Calculated properties

cesium thallium indium iodide (Cs<sub>2</sub>TlInI<sub>4</sub>) (P2/m) by DFT-HSE06 => average I-site bond length (6 nearest neighbors) 3.727 Å